PBE0-D3(BJ)//ωB97X-D3(BJ) predicts that the gas-phase ion-pair formation e⁻ + GeF(hmds) → GeF⁻ + hmds⁺ (rearranged) + e⁻ (hmds: bis(trimethylsilyl)amido) (remark: not checked against measurements) has a thermodynamic threshold (T = 0 K) of 8.52 eV.
RPBE//rev-vdW-DF2 predicts that cleavage of RuCl₂(CO)₃* into RuCl(CO)₃* and Cl* on CsCl-structured RuSi(110) with Ru/Si termination and 4.1 preadsorbed I per nm² (supercell area of 0.97 nm²) has an activation energy from the adsorbed reactant of 1.00 eV.
r²SCAN predicts that an In atom (bonded to 5 O; 2.54 Å from the defect) at interstitial H (charge +1; as a hydroxyl; nearest metals Zn at 2.4 Å, Zn at 2.4 Å, In at 2.5 Å, In at 2.6 Å and Ga at 2.7 Å) in amorphous 2:1:2 indium-gallium-zinc oxide (remark: not checked against measurements; a learned potential made the glass; without the cell's charged background, about 0.2 eV higher per unit of positive charge; with the core hole its sign may differ) has an initial-state In 1s binding energy relative to the average for indium in the defect-free film of -0.34 eV and an In 1s binding energy shift in the initial-state approximation, relative to the same atom without the defect of 0.39 eV.
PBEsol on HSE06 geometries gives a Ni dopant on an Y site in cubic Y₂O₃ (charge -1, spin 1, on the Y site with 6 O at a mean 2.28 Å, about S6 symmetry, nucleus: Ni with 6 O at 2.24 Å, part of the defect and with the most spin) (remark: not checked against measurements) a nickel-61 quadrupolar coupling constant CQ of -10.7 MHz.